Within DFT-HSE06, Cs16Li16Co7BO32 [P1] (remark: the magnetic order is undecided) is found to have a net magnetization of 0.1 μB/atom.

LiPt2Al [I4/mmm] was studied in r2SCAN+rVV10, where its net magnetization equals 0.0 μB/atom.